Calculated properties

Q: What does GGA-PBEsol give for the Au3CuIn(001) surface (space group No. 59) (15.6-Å-thick slab)?
A: The E_surf is 0.89 J m-2.

Task: estimate the HSE result for the CoNi2Zn(100) surface (space group No. 139) (7.1-Å-thick slab) (remark: doubtful: the cells may be in different spin or electronic states, so their differences needn't come from the stated change).
Answer: magnetization M 0.82 Bohr magnetons per atom